Simulation summary

PBEsol ΔSCF on HSE06 geometries predicts that an O atom (bonded to 1 Si at 1.70 Å and 2 Al at 1.90 to 1.96 Å; 2.7 Å from the defect's centre; 0.8 Å into the amorphous Al2O3 from the interface at the Si face (0001) of 4H-SiC) at interstitial H (charge -1; 2.8 Å into the amorphous Al2O3 from the interface at the Si face (0001) of 4H-SiC) in a stack of Al2O3 on 4H-SiC(0001) (remark: atoms' shifts narrowly missed their lab check; one small model of the interface; includes a wider rearrangement of the stack; atoms move off their sites) has a core-level O 1s binding-energy shift (relative to the same atom without the defect) of 1.25 eV, an initial-state part of the O 1s shift (relative to the same atom without the defect) of 1.37 eV and a final-state (screening) part of the O 1s shift (relative to the same atom without the defect) of -0.12 eV. HSE06 ΔSCF on r²SCAN geometries gives an O atom (neighbours Zn at 1.86 Å (which has 4 O), Zn at 2.01 Å (5 O), In at 2.12 Å (5 O), In at 2.27 Å (5 O); 2.72 Å from the defect) at an O vacancy (charge 0; the missing O was bonded to 2 In and 2 Zn; nearest metals In at 1.6 Å, Zn at 1.9 Å, In at 2.2 Å, Zn at 2.7 Å and In at 3.8 Å) in amorphous In-Zn-O with In:Zn = 5:1 (remark: not checked against measurements; a learned potential made the glass; it may ionize in a larger cell) a core-level O 1s binding-energy shift (relative to its element's mean in the defect-free film) of 0.36 eV. r²SCAN ΔSCF on HSE06 geometries gives an O atom (bonded to 2 Si at 1.63 to 1.65 Å with an angle of 135°; 3.3 Å from the defect's centre; 0.2 Å into the amorphous SiO2 from the interface) at a Si dangling bond (backed by three Si, a centre of the Pb family) (charge 0; spin moment 1 μB; 1.0 Å into the Si from the interface) in a stack of SiO2 on Si(001) (remark: atoms' shifts narrowly missed their lab check; one small model of the interface; the mean of any spin-split line) a core-level O 1s binding-energy shift (relative to the mean line inside the amorphous SiO2 without the defect) of -1.03 eV. HSE06 ΔSCF gives an O atom (bonded to 2 Al at 1.71 to 2.11 Å and 1 Ga at 1.85 Å; 1.5 Å from the defect's centre; 0.9 Å into the amorphous Al2O3 from the interface) at an O vacancy (charge +2; at the interface) in a stack of Al$_{2}$O$_{3}$ on In$_{0.5}$Ga$_{0.5}$As(001) with cation termination (remark: atoms' shifts narrowly missed their lab check; one small model of the interface; the alloy is an ordered stand-in) a core-level O 1s binding-energy shift (relative to the mean line inside the amorphous Al2O3 without the defect) of -0.49 eV. PBEsol ΔSCF on HSE06 geometries gives an O atom (bonded to 2 Al at 1.75 to 1.76 Å and 1 Hf at 2.11 Å; 2.4 Å from the defect's centre; 0.9 Å into the amorphous Al2O3 from the interface) at interstitial H (charge -1; 0.1 Å into the amorphous HfO2 from the interface) in a stack of bilayer of a-HfO$_{2}$ on top of a-Al$_{2}$O$_{3}$ (remark: atoms' shifts narrowly missed their lab check; one small model of the interface; includes a wider rearrangement of the stack) a core-level O 1s binding-energy shift (relative to the same atom without the defect) of -0.49 eV, an initial-state part of the O 1s shift (relative to the same atom without the defect) of -0.50 eV and a final-state (screening) part of the O 1s shift (relative to the same atom without the defect) of 0.01 eV. HSE06 ΔSCF on r²SCAN geometries gives an O atom (neighbours Zn at 1.92 Å (which has 4 O), Zn at 1.97 Å (4 O), Zn at 2.03 Å (3 O), Zn at 2.04 Å (4 O); 3.44 Å from the defect) at an O vacancy (charge 0; the missing O was bonded to 4 Zn; nearest metals Zn at 1.6 Å, Zn at 1.9 Å, Zn at 1.9 Å, Zn at 3.0 Å and In at 3.6 Å) in amorphous mixed oxide of indium, gallium and zinc in the atomic proportions 1:1:4 (remark: not checked against measurements; a learned potential made the glass) a core-level O 1s binding-energy shift (relative to its element's mean in the defect-free film) of 0.17 eV. r²SCAN ΔSCF on r²SCAN+rVV10 geometries gives an O atom (in AlHO; bonded to H and Al) of the adsorbed product of the step (O)2AlCl* + H2O → (O)2Al(OH)* + HCl (earlier: AlCl3 monomer binds at O-H and loses Cl as HCl, then the grafted group loses Cl as HCl to another O-H) on hydroxylated α-Al$_{2}$O$_{3}$(0001) termination with 15.3 μ-OH/nm² (coverage 0.73 per nm²) (remark: not checked against measurements; the product may have lower forms) a core-level O 1s binding-energy shift (relative to O bonded to 2 H in gaseous H2O) of -4.42 eV, an initial-state part of the O 1s shift (relative to O bonded to 2 H in gaseous H2O) of -2.38 eV and a final-state (screening) part of the O 1s shift (relative to O bonded to 2 H in gaseous H2O) of -2.04 eV. r²SCAN ΔSCF on HSE06 geometries gives an O atom (bonded to 1 O at 1.45 Å and 2 Al at 1.93 to 1.99 Å; 2.8 Å from the defect's centre; 2.2 Å into the amorphous Al2O3 from the interface) at interstitial O (charge 0; 1.4 Å into the amorphous Al2O3 from the interface) in a stack of bilayer of a-Al$_{2}$O$_{3}$ on top of a-InGaZn$_{4}$O$_{7}$ (remark: atoms' shifts narrowly missed their lab check; one small model of the interface; includes a wider rearrangement of the stack; atoms move off their sites) a core-level O 1s binding-energy shift (relative to the mean line inside the amorphous Al2O3 without the defect) of 2.09 eV. PBEsol ΔSCF on HSE06 geometries gives an O atom (bonded to 2 Hf at 1.96 to 1.99 Å with an angle of 128°; 4.0 Å from the defect's centre; 2.4 Å into the amorphous HfO2 from the interface) at an O vacancy (charge 0; 3.2 Å into the amorphous HfO2 from the interface) in a stack of HfO$_{2}$/Si(001) interface (remark: atoms' shifts narrowly missed their lab check; one small model of the interface) a core-level O 1s binding-energy shift (relative to the same atom without the defect) of 0.05 eV, an initial-state part of the O 1s shift (relative to the same atom without the defect) of 0.17 eV and a final-state (screening) part of the O 1s shift (relative to the same atom without the defect) of -0.12 eV. PBEsol ΔSCF on r²SCAN+rVV10 geometries gives an O atom (bonded to C, and to In of the surface; accepting an H bond from O) of intact adsorbed acetylacetone (enol) on bare bixbyite In2O3(111) (coverage 0.56 per nm²) (remark: not checked against measurements; at best metastable, as a reacted form is lower) a core-level O 1s binding-energy shift (relative to O bonded to C in gaseous Hacac) of -1.01 eV. r²SCAN ΔSCF predicts that a hydroxyl's O at interstitial H (charge +1) in amorphous InGaZnO4 of low density (4.75 g/cm³) (remark: a learned potential made the glass; without the cell's charged background, about 0.2 eV higher per unit of positive charge; some sites aren't minima in HSE06; some sites include a lasting rearrangement of the glass) has a core-level O 1s binding-energy shift (relative to its element's mean in the defect-free film, mean over the 4 sites where it's bonded to 1 In, 1 Ga and 1 Zn) of 1.85 eV. PBEsol ΔSCF on r²SCAN+rVV10 geometries predicts that an O atom (in Cl2HHfO; bonded to H and Hf, and to Zr of the surface) of the adsorbed product of the step O-HfCl3* + H2O → O-HfCl2(OH)* + HCl (earlier: HfCl4 binds at O-H and loses Cl as HCl) on monoclinic ZrO$_{2}$(001) hydroxylated to 7.5 bridged OH groups/nm² (coverage 0.93 per nm²) (remark: not checked against measurements; the product may have lower forms) has a core-level O 1s binding-energy shift (relative to O bonded to 2 H in gaseous H2O) of -2.91 eV.